Calculated properties

compound, theory, remark, thermodynamic threshold energy at 0 K [eV]
dissociative ionization of gas-phase TaOF by electron impact to give TaO⁺ + F + 2e⁻, ωB97M-V//ωB97X-D3(BJ), not checked against measurements; spin-contaminated, 13.97